- tetragonal potassium superoxide (I4/mmm, no. 139), at the r2SCAN geometry: RPA formation energy from the elements -0.9 eV per atom; vs experiment: formation enthalpy -280 kJ/mol, or -0.968 eV/atom (tetragonal CaC2 type, 298 K)